non-crystalline InGaZnO4 formed by cooling at 3 kelvin per picosecond, O atom (bonded to 1 In, 1 Ga and 1 Zn; 3.21 Å from the defect) at an O vacancy (charge 0; the missing O was bonded to 1 Ga and 2 Zn; nearest metals Zn at 1.5 Å, Ga at 1.7 Å, Zn at 1.9 Å, Zn at 3.2 Å and Zn at 3.5 Å) | HSE06 on r²SCAN geometries (remark: such values missed their lab check; a learned potential made the glass) | ¹⁷O QCC (C_Q) 4.83 MHz